At the r2SCAN level, SrCu2GeSe4 (I222) shows a barycentre of the filled part of the Se 4p band referenced to the valence band edge Ev of -3.85 eV. At the r2SCAN+rVV10 level, monoclinic C5H4N2O5Pb (No. 14) shows a bulk/shear modulus ratio of 1.98, a longitudinal elastic wave velocity (vl) of 3.47 km s⁻¹, a shear wave velocity of 1.91 km s⁻¹, a mean sound velocity vm of 2.13 km s⁻¹, a θ_Debye of 289 K and a minimum lattice thermal conductivity κ_min of 0.84 W/m-K. At the r2SCAN level, hexagonal Hg4OF6 (No. 186) shows an electron DOS effective mass of 0.23 mₑ, an effective DOS Nc (T = 300 K) of 2.8e+18 cm^-3, an energy offset of the second conduction band from the first of 3.40 eV, an effective mass of holes of 4.7 mₑ, a mdh* of 6.5 mₑ and a VB effective density of states at 300 K of 4.1e+20 cm^-3. At the r2SCAN+U level, orthorhombic Mn2AmCmO6 (No. 31) shows a plasma frequency of 0.18 eV, a root-mean-square Fermi velocity of 0.89 ×10⁵ m/s, a minimum unscreened plasma frequency of 0.11 eV, a maximum plasma energy ħω_p of 0.27 eV, a ρλ product along the best axis of 842 ×10⁻¹⁶ Ω m² and a transport spin polarisation of -58 %. At the r2SCAN+SOC level, cubic ZrCoPtIn (No. 216) shows a magnetic anisotropy constant K of 1.15 MJ/m³ and a magnetocrystalline energy of 0.49 meV per magnetic atom. At the r2SCAN+rVV10 shifted to the HSE06 gap level, orthorhombic Pd2Se3 (No. 59) shows a long-wavelength index of refraction of 3.34, a clamped-ion dielectric permittivity ε(∞) of 11.2, a 589 nm refractive index of 4.39, a Δn (long-wavelength limit) of 0.353, a Δn at 589 nm of 0.501 and a direct absorption edge (α = 1 μm⁻¹) of 1.63 eV. At the r2SCAN+U+rVV10 level, monoclinic CoMn2O6 (No. 12) shows an electron effective mass parallel to the layers of 1.1 mₑ, an electron DOS effective mass of 1.3 mₑ, an effective DOS Nc (T = 300 K) of 3.6e+19 cm^-3, a spacing of the two lowest conduction bands in the spin channel of the CBM of 0.29 eV, an energy separation to the opposite-spin conduction band minimum of 0.17 eV and an effective mass of holes of 3.5 mₑ. At the r2SCAN level, tetragonal YbFe4Ge2 (No. 136) shows a DOS at EF of 0.70 per eV per atom. According to r2SCAN+rVV10, monoclinic C10H12CuN4O4 (No. 14) has an average Bader volume of Cu of 10.9 Å³, an average Bader volume of C of 9.5 Å³, an average Bader volume of O of 16.1 Å³, an average Bader volume of N of 11.9 Å³ and an average Bader volume of H of 5.6 Å³. At the r2SCAN level, rhombohedral Th3CmO8 (No. 166) shows a volume-normalised absorption cross-section of a small spherical particle in water over 400–700 nm of 3.5 μm²/μm³ and a volume-normalised absorption cross-section of a small spherical particle in water over 700–1350 nm of 2.1 μm²/μm³. At the r2SCAN+rVV10 level, orthorhombic Ba3PdAs4 (No. 71) shows a maximum ρλ over the transport axes of 395 ×10⁻¹⁶ Ω m². At the HSE06 level, LiBaCeBr6 (P-31c) shows a largest unsigned sphere-projected magnetic moment among cerium sites of 0.99 Bohr magnetons.